{"compound": "Ti3PtN", "space_group": "R-3c, no. 167", "method": "DFT-r2SCAN", "resistivity–mean free path product along the worst axis [×10⁻¹⁶ Ω m²]": 28.3}
{"compound": "Tl2CeSnTe4", "space_group": "P2/m, no. 10", "method": "r2SCAN+rVV10", "resistivity–mean free path product along the worst axis [×10⁻¹⁶ Ω m²]": 167}
{"compound": "BaPdIn2Sn", "space_group": "I4mm", "method": "DFT-r2SCAN", "resistivity–mean free path product along the worst axis [×10⁻¹⁶ Ω m²]": 19.9}
{"compound": "Y4BiSe2", "space_group": "Cmcm, no. 63", "method": "r2SCAN+rVV10", "resistivity–mean free path product along the worst axis [×10⁻¹⁶ Ω m²]": 57.4}
{"compound": "Ba2CuPtO6", "space_group": "P-3m1", "method": "r2SCAN+U", "resistivity–mean free path product along the worst axis [×10⁻¹⁶ Ω m²]": 90.5, "spin polarization P of the electric current [%]": 30}
{"compound": "Ni2Ga", "space_group": "P-3m1, no. 164", "method": "DFT-r2SCAN", "resistivity–mean free path product along the worst axis [×10⁻¹⁶ Ω m²]": 18.6}
{"compound": "GdPd2Al3", "space_group": "P6/mmm, no. 191", "method": "DFT-r2SCAN", "resistivity–mean free path product along the worst axis [×10⁻¹⁶ Ω m²]": 15.3}
{"compound": "MnCoGe", "space_group": "Pnma, no. 62", "method": "DFT-r2SCAN", "resistivity–mean free path product along the worst axis [×10⁻¹⁶ Ω m²]": 43.4, "spin polarization P of the electric current [%]": 98}
{"compound": "Ba3Pd2Ag7", "space_group": "R-3m, no. 166", "method": "DFT-r2SCAN", "resistivity–mean free path product along the worst axis [×10⁻¹⁶ Ω m²]": 21.9}
{"compound": "CaGaAl", "space_group": "Pnma, no. 62", "method": "DFT-r2SCAN", "resistivity–mean free path product along the worst axis [×10⁻¹⁶ Ω m²]": 56.4}
{"compound": "NbRh4Al5", "space_group": "P4/mmm, no. 123", "method": "DFT-r2SCAN", "resistivity–mean free path product along the worst axis [×10⁻¹⁶ Ω m²]": 28.0}
{"compound": "BaCaAu4Bi2", "space_group": "R-3m, no. 166", "method": "r2SCAN+rVV10", "resistivity–mean free path product along the worst axis [×10⁻¹⁶ Ω m²]": 30.8}
{"compound": "V2PdN", "space_group": "Pmmn", "method": "DFT-r2SCAN", "resistivity–mean free path product along the worst axis [×10⁻¹⁶ Ω m²]": 45.0}
{"compound": "CaAl", "space_group": "I4/mmm, no. 139", "method": "DFT-r2SCAN", "resistivity–mean free path product along the worst axis [×10⁻¹⁶ Ω m²]": 26.3}
{"compound": "ScZr2Pd9", "space_group": "P4/mmm", "method": "DFT-r2SCAN", "resistivity–mean free path product along the worst axis [×10⁻¹⁶ Ω m²]": 37.7}
{"compound": "Pd3Au7", "space_group": "C2/m", "method": "DFT-r2SCAN", "resistivity–mean free path product along the worst axis [×10⁻¹⁶ Ω m²]": 13.8}